adsorbed H atom on F-precovered Ru(0001), F precoverage 11.8 × 10¹⁴ cm⁻², periodic surface cell of 1.02 square nanometres by rev-vdW-DF2 -> Δφ on adsorption 0.35 eV
CH4 adsorbed on Al-terminated Al3Ti(110) precovered with 8.6 CH3 per nm², 1.4 nm² cell by rev-vdW-DF2 (remark: the surface itself rearranges; the layer rearranges into a lower form than its reference; an adsorbed state may be short-lived; the layer has a lower arrangement that the search missed; the layer is metastable) -> Δφ on adsorption -0.03 eV, highest harmonic vibrational frequency of the adsorbate 3059 cm⁻¹
Cu(acac)2 adsorbed on Al-terminated θ-CuAl2(001) precovered with 5.5 C2H5 per nm², 1.83 nm² cell, acac: acetylacetonate by rev-vdW-DF2 (remark: the surface itself rearranges; the layer rearranges into a higher form than its reference, and a lower one may exist; an adsorbed state may be short-lived; it may split as it lands) -> Δφ on adsorption -0.67 eV
Ti(cyclo[CCHCHCHCH])Cp adsorbed on Si/Ti-terminated Ti5Si3(0001) by rev-vdW-DF2 (remark: the program warned about an electronic state; an adsorbate's ring lies on the surface, and has nearly left its metal) -> ΔΦ upon adsorption (1 adsorbate per 1.44 nm²) -0.55 eV, highest harmonic vibrational frequency of the adsorbate 3155 cm⁻¹